DFT results

compound	case	method	remark	Br 3d5/2 XPS chemical shift referenced to the Br atom bonded to Ti in the free TiBr$_4$ molecule [eV]
low-cristobalite SiO$_2$ (101) facet terminated by single silanols at 4.9/nm²	Br atom (bonded to Ti; one of 4 alike) of intact adsorbed TiBr4, at a coverage of 0.61/nm²	PBEsol ΔSCF on r²SCAN+rVV10 geometries	not checked against measurements	-1.14